DFT (r2SCAN) predicts that InPt4Pd4 (#139) has a volume of 15.5 Å³ per atom. DFT (r2SCAN) gives GaBF4 (#121) a volume of 15.3 Å³ per atom. r²SCAN+rVV10 gives RbNaZn2Sb2 (P-3m1) a volume of 28.7 Å³ per atom. r²SCAN+rVV10 predicts that Np2PaRb3S6 (#12) has a volume of 28.1 Å³ per atom.